First-principles data

crystal & symmetry & system & theory & remark & result \\
\hline
WMoS4 & P-6m2 & +1.5% biaxial strain in the (0001) plane & PBE & - & hole effective mass m$_h$* harmonically averaged over directions 0.623 m_e \\
NiAgPt$_2$ intermetallic & P4/mmm, No. 123 & fixed NiAgCu$_2$ cell & rSCAN & doubtful & average Fermi velocity 4.746 10⁵ m/s \\
hafnium germanate & P-4m2, No. 115 & - & PBEsol & doubtful & hole effective mass m$_h$* harmonically averaged over directions 1.532 m_e \\
Sr$_2$ZrNbO$_6$ (strontium zirconium niobium oxide) & P4/mmm, No. 123 & under 6 GPa pressure & PET-MAD-S 1.6 (machine-learned potential) & - & atomic volume 13 Å³ per atom \\
ordered K$_{0.5}$Li$_{0.5}$HTe & Pm, No. 6 & uniaxial [001] strain of +1.6% & optB88-vdW & - & average electron effective mass 0.51 m_e \\
ordered Ca$_{0.5}$Sr$_{0.5}$HfO$_3$ & Amm2, No. 38 & - & PBE & - & E$_f$ -3.4 eV/atom \\
silver diphosphide & P2$_1$/c, No. 14 & sheared by +1.5% between the [001] and [010] axes & SevenNet-0 (machine-learned potential) & - & strain-induced change in total energy 0.201 meV/atom; τ$_{shear}$ 0.229 GPa \\
Ca2FeRh4C4 & Fmmm & - & PBE & - & atomic volume 13 Å³ per atom \\
tungsten phosphide & P-6m2, No. 187 & - & PBE & - & D(E) averaged from about 0.2 eV below to about 0.2 eV above E$_F$ 0.395 states/eV per atom; average Fermi velocity 6.646 10⁵ m/s \\
rocksalt titanium monocarbide & - & - & PBEsol & - & D(E) averaged from about 0.2 eV below to about 0.2 eV above E$_F$ 0.150 states/eV per atom; average Fermi velocity 5.639 10⁵ m/s \\
TlGaPAs & P3m1, No. 156 & uniaxial [0001] strain of -2% & MACE-MPA-0 (machine-learned potential) & - & atomic volume 26 Å³ per atom \\
SiPbN$_2$F$_2$ & Cmmm, No. 65 & under 5 GPa pressure & CHGNet 0.3.0 (machine-learned potential) & - & atomic volume 12 Å³ per atom \\
Si3N4 & P31c & on the lattice of Ge3N4 & r²SCAN & doubtful & hole effective mass m$_h$* harmonically averaged over directions 1.458 m_e \\
Ga2AlAs2Sb & P3m1 & - & PET-OMat-S (machine-learned potential) & - & E$_f$ -0.3 eV/atom \\
ordered Ta$_{0.5}$Nb$_{0.5}$O$_2$ & P-42$_1$m, No. 113 & - & LDA & doubtful: it includes the strain energy of another functional's geometry & E$_f$ -3.0 eV/atom \\
SnHfO$_4$ (tin hafnium oxide) & Cmmm, No. 65 & - & revPBE & - & atomic volume 13 Å³ per atom \\